DFT results

When an O atom (in Br2HHfO; bonded to H and Hf; donating an H bond to O) of the adsorbed product of the step O-HfBr3* + H2O → O-HfBr2(OH)* + HBr (earlier: HfBr4 binds at O-H and loses Br as HBr) on (101) surface of α-cristobalite SiO₂ with a single-silanol density of 4.9 nm⁻² (θ = 0.61 nm⁻²) is calculated with r2SCAN ΔSCF on r2SCAN+rVV10 geometries (remark: its lab check passed, but had no case like this; the product may have lower forms), the O 1s core ionization energy (relative to the vacuum level of the surface with no adsorbate, calibrated using one experimental peak) is 536.94 eV, the O 1s core-level shift with respect to the substrate line is -1.03 eV, the O 1s initial-state shift vs. the substrate line is -0.71 eV and the O 1s final-state shift vs. the substrate line is -0.32 eV.